crystal; symmetry; system; method; result
tetragonal AlCu3Pd3Fe; P-4m2; (001) biaxial strain, ε = +0.8%; EAM (force field); "strain energy per atom 0.437 meV per atom; mean in-plane normal stress in the tension-positive convention 0.620 GPa"
monoclinic Ni2MoTiSi4; P2/m; -; MACE-MPA-0 (machine-learned potential); formation energy from the elements -0.42 eV/atom